First-principles data

With r2SCAN meta-GGA, we obtain for V6InSi [Pm-3, no. 200] a size of the In NMR quadrupolar coupling C_Q of 13.3 MHz, a maximum indium nuclear quadrupole resonance (NQR) frequency of 2.20 MHz, an EFG V_zz (Si) of -0.28 ×10²¹ V/m² and a η_Q(Si) of 0.04.

With r2SCAN meta-GGA, we obtain for YP2O7 [Pa-3, no. 205] (remark: metallic, and in good metals electrons carry most of the heat) a bulk/shear modulus ratio of 3.43, a longitudinal elastic wave velocity (v_l) of 6.99 km s⁻¹, a transverse wave speed c_T of 3.20 km s⁻¹, an average speed of sound of 3.61 km s⁻¹, a Debye temperature of 416 K and a minimum lattice thermal conductivity κ_min of 1.1 W/(m K).

Calculations on La3Al2VO9 [C2/m, no. 12] with HSE06 hybrid DFT yield a magnitude of the largest V magnetic moment within atomic spheres of 1.46 μB.

Calculations on Ti2NbAs2 [P4/mbm, no. 127] with r2SCAN meta-GGA yield a size of the Nb NMR quadrupolar coupling C_Q of 35.5 MHz, a maximum niobium nuclear quadrupole resonance (NQR) frequency of 5.92 MHz, an EFG V_zz (As) of 6.09 ×10²¹ V/m², a η_Q(As) of 0.55, a size of the As NMR quadrupolar coupling C_Q of 45.8 MHz and a maximum arsenic nuclear quadrupole resonance (NQR) frequency of 24.0 MHz.

Calculations on La8P3OSe4 [R-3m, no. 166] with r2SCAN+rVV10 yield a lanthanum 5d occupation number per atom of 1.9, a normalized first moment of the occupied La 5d projected density of states about E_F of -2.92 eV, a lanthanum 4f occupation number per atom of 0.2, a normalized first moment of the occupied La 4f projected density of states about E_F of -2.42 eV, a phosphorus 3p occupation number per atom of 3.7 and a normalized first moment of the occupied P 3p projected density of states about E_F of -2.69 eV.

Calculations on Zr6TiZn5 [Cmmm] with r2SCAN meta-GGA yield a mean Bader charge on zirconium atoms of 0.96 e, a mean Bader charge on titanium atoms of 0.19 e and a mean Bader charge on zinc atoms of -1.19 e.

With r2SCAN meta-GGA, we obtain for AgZnIn2 [Amm2, no. 38] a mean Bader charge on silver atoms of -0.48 e, a mean Bader charge on zinc atoms of -0.08 e and a mean Bader charge on indium atoms of 0.28 e.

Calculations on Mg8IrPt2 [C2/m] with r2SCAN meta-GGA yield a ratio of absorption cross-section to particle volume for a small sphere suspended in water at wavelengths of 400 to 700 nm of 21 μm²/μm³ and a ratio of absorption cross-section to particle volume for a small sphere suspended in water at wavelengths of 700 to 1350 nm of 3.8 μm²/μm³.